## Ga2AlP2As in I-4m2
GGA-PBEsol results
low-frequency dielectric constant: 13